Simulation summary

## rearranged form of α-cristobalite SiO2(101) with NH2, after adsorbing 4.9 HF per nm², removal of one surface atom as H2O(g), 1.63 nm² cell
HSE06//r2SCAN+rVV10 results
remark: not checked against measurements; an upper bound; the surface is metastable, as it has a lower form
removal energy at the easiest site found, with any ligands taken from the surface: 4.10 eV

## rearranged form of fluorinated α-Al2O3(1-102), with terminal F and bridging F, after adsorbing 1.6 HF per nm², removal of one surface atom as H2O(g), 1.22 nm² supercell
RPBE//r2SCAN+rVV10 results
remark: not checked against measurements; a rebuilt layer, which a real surface needn't reach; an upper bound
removal energy at the easiest site found, with any ligands taken from the surface: 2.42 eV

## Ru(10-10) slab, initially bare, with S surface coverage of 2.2 atoms per square nanometre, removal of one surface atom as Ru(g), 0.92 nm² supercell
rev-vdW-DF2//r2SCAN+rVV10 results
remark: not checked against measurements; an upper bound; r2SCAN+rVV10's magnetism here may be an artefact
removal energy at the easiest site found, with any ligands taken from the surface: 8.10 eV

## Ge(100)-(2×1):H (one H on each dimer atom) with 1.6 H per nm² replaced by Br, removal of one surface atom as GeBr(g), 1.28 nm² supercell
HSE06//r2SCAN+rVV10 results
remark: not checked against measurements; an upper bound
removal energy at the easiest site found, with any ligands taken from the surface: 4.91 eV

## Si(111), with one OH on each top Si atom, after replacing 0.9 OH per nm² by Cl, removal of one surface atom as SiCl(g), 1.15 nm² cell
r2SCAN+rVV10 results
remark: not checked against measurements; an upper bound
removal energy at the easiest site found, with any ligands taken from the surface: 6.31 eV

## diamond(100)-(2×1), with one H on each dimer atom, after adsorbing 15.8 O per nm², removal of one surface atom as C(g), 1.01 nm² cell
rev-vdW-DF2//r2SCAN+rVV10 results
remark: not checked against measurements; an upper bound
removal energy at the easiest site found, with any ligands taken from the surface: 9.69 eV

## fluorinated MgO(111), 13.1/nm² bridging F, 2.2/nm² adsorbed HF, removal of one surface atom as H2O(g), 0.92 nm² supercell
HSE06//r2SCAN+rVV10 results
remark: not checked against measurements; an upper bound
removal energy at the easiest site found, with any ligands taken from the surface: 3.19 eV

## fluorinated TiO<sub>2</sub>(anatase)(001), 4.7 terminal F per nm², with 1.6 O per nm² replaced by 2 F each, removal of one surface atom as TiF4(g), 1.28 nm² supercell
rev-vdW-DF2//r2SCAN+rVV10 results
remark: not checked against measurements; a rebuilt layer, which a real surface needn't reach; an upper bound
removal energy at the easiest site found, with any ligands taken from the surface: 4.22 eV

## initially clean amorphous HfO<sub>2</sub> after adsorption of 15.1 HF/nm², removal of one surface atom as H2O(g), 1.20 nm² supercell
rev-vdW-DF2//r2SCAN+rVV10 results
remark: not checked against measurements; a rebuilt layer, which a real surface needn't reach; an upper bound; one patch of a glass that a learned potential made
removal energy at the easiest site found, with any ligands taken from the surface: 0.93 eV

## originally bare ZrN(100) in which 7.2 N per nm² were replaced by 2 O apiece, removal of one surface atom as Zr(g), 0.84 nm² supercell
r2SCAN+rVV10 results
remark: not checked against measurements; a rebuilt layer, which a real surface needn't reach; an upper bound
removal energy at the easiest site found, with any ligands taken from the surface: 7.73 eV

## HF-loaded (8.6 per nm²) AlN(10-10) with one F bound to each top Al and one H bound to each top N, removal of one surface atom as AlF3(g), 0.93 nm² supercell
r2SCAN+rVV10 results
remark: not checked against measurements; a rebuilt layer, which a real surface needn't reach; an upper bound
removal energy at the easiest site found, with any ligands taken from the surface: 3.04 eV

## bare m-ZrO<sub>2</sub>(001) + 8.4 HF(ads)/nm² in a rearranged geometry, removal of one surface atom as ZrF4(g), 1.07 nm² supercell
RPBE//r2SCAN+rVV10 results
remark: not checked against measurements; a rebuilt layer, which a real surface needn't reach; an upper bound
removal energy at the easiest site found, with any ligands taken from the surface: 0.94 eV

## bare hexagonal La<sub>2</sub>O<sub>3</sub>(0001) after exchange of 3.3 O/nm², each for 2 F, removal of one surface atom as LaF3(g), 1.20 nm² supercell
RPBE//r2SCAN+rVV10 results
remark: not checked against measurements; a rebuilt layer, which a real surface needn't reach; an upper bound
removal energy at the easiest site found, with any ligands taken from the surface: 5.31 eV

## GaN(0001) surface precovered with 3/4 ML OH and 1/4 ML H<sub>2</sub>O atop Ga, with 1.9 HCl per nm² then adsorbed, removal of one surface atom as NH3(g), 1.05 nm² supercell
RPBE//r2SCAN+rVV10 results
remark: not checked against measurements; a rebuilt layer, which a real surface needn't reach; an upper bound; the polar slab has an unscreened field; the starting surface has a lower form
removal energy at the easiest site found, with any ligands taken from the surface: 0.37 eV

## initially bare GaAs(110), after adsorbing 6.7 HCl per nm², removal of one surface atom as GaCl(g), 1.35 nm² cell
RPBE//r2SCAN+rVV10 results
remark: not checked against measurements; a rebuilt layer, which a real surface needn't reach; an upper bound
removal energy at the easiest site found, with any ligands taken from the surface: 0.98 eV

## HF-adsorbed rutile SnO<sub>2</sub>(110) (surface density 3.1 HF nm⁻², no preadsorbed species), removal of one surface atom as SnF4(g), 1.29 nm² supercell
HSE06//r2SCAN+rVV10 results
remark: not checked against measurements; an upper bound; sensitive to the slab's thickness
removal energy at the easiest site found, with any ligands taken from the surface: 7.59 eV